Simulation summary

tetragonal FeIr4ZnGa2 (space group P4/mmm, No. 123) / LDA / C13: 217.9 GPa / C33: 373.7 GPa / C44: 129.0 GPa / maximum local spin moment: 3.049 Bohr magnetons / orbital moment m_orb of the most strongly magnetic element: 0.058 Bohr magnetons / Poisson's ratio (Voigt–Reuss–Hill average): 0.329
tetragonal MnFeAl4 (space group P4/mmm, No. 123) / PBEsol / C13: 108.1 GPa / C33: 215.9 GPa / C44: 165.3 GPa / maximum local spin moment: 1.081 Bohr magnetons / Poisson's ratio (Voigt–Reuss–Hill average): 0.224 / longitudinal wave speed cL in a polycrystal: 7.809 km s⁻¹